Q: What does r2SCAN+rVV10 with HSE06 band edges give for the NaCl(100)/t-ZrO<sub>2</sub>(100) heterojunction, fit 2?
A: The valence offset (film less substrate) is -0.635 eV and the conduction offset (film less substrate) is 0.358 eV.

Task: estimate the r2SCAN+rVV10 with HSE06 band edges result for the Ca<sub>4</sub>Sb<sub>2</sub>O(001)/BaSnO<sub>3</sub>(100) heterojunction.
Answer: valence offset (film less substrate) 3.72 eV and conduction offset (film less substrate) 2.50 eV

Task: estimate the r2SCAN+rVV10 with HSE06 band edges result for F-43m AlSb(110) on Pnma SrY2O4(001).
Answer: valence offset (film less substrate) 3.03 eV and conduction offset (film less substrate) -0.722 eV

Q: What does r2SCAN+rVV10 with HSE06 band edges give for the NbRuSb(110)/Si(110) heterojunction?
A: The valence offset (film less substrate) is -0.337 eV and the conduction offset (film less substrate) is -0.460 eV.